Calculated properties

Pm3̄m Ti₃AlN(100)/P2₁/c As₂Se₃(010) / r2SCAN+rVV10 (remark: this method failed a lab check: work of separation) / work of separation: 2.53 J/m²